{"compound": "Ag₂Ba₂PSb", "space_group": "P6̄m2", "method": "DFT-PBEsol", "remark": "without LO-TO splitting", "top zone-centre optical mode [cm-1]": 182}